With HSE06@PBE, we obtain for ideal β-cristobalite germanium dioxide in Fd-3m, cubic (+2% biaxial (110) strain at constant perpendicular cell length) a calculated bandgap of 3.74 eV. Measurements on unstrained GeO2 (rutile, P42/mnm) find a band gap of 4.68 eV.
Calculations on ordered CaS0.5Se0.5 in P-6m2, hexagonal with PET-MAD-S 1.6 (machine-learned potential) yield a minimum optical phonon frequency ω_min at the Γ point (imaginary modes negative) of 106.6 cm^-1.
With rev-vdW-DF2, we obtain for As1 Br1 Sn2 in Pmn2_1, orthorhombic a cell volume per atom of 29.3 A^3/atom.
Calculations on lanthanum tantalate in C2/c, monoclinic (cell parameters taken from YTaO4) with HSE06+D3(BJ) yield a calculated bandgap of 5.69 eV.
Calculations on high-temperature clinoenstatite (MgSiO3) in C2/c (+0.5% biaxial strain in the (010) plane) with HSE06@PBE yield a calculated bandgap of 6.37 eV. As measured, unstrained MgSiO3 (enstatite, Pbca) has a band gap of 8.8 eV (300 K, normal-incidence specular reflectance).
With RPBE, we obtain for Al1 Ga1 In4 N6 in P3m1, trigonal a calculated bandgap of 0.36 eV.
With SevenNet-0 (machine-learned potential), we obtain for Al1 Hf1 In1 N2 Zr3 in P3m1, trigonal a G_VRH of 43.44 GPa, a Young's modulus (Voigt–Reuss–Hill average) of 118.0 GPa, a C11 of 189.2 GPa, a C12 of 98.36 GPa, a C13 of 119.7 GPa and a C33 of 194.9 GPa.
Calculations on Al6 Ta1 W1 in C2/m, monoclinic with LDA yield a calculated bandgap of 0.00 eV.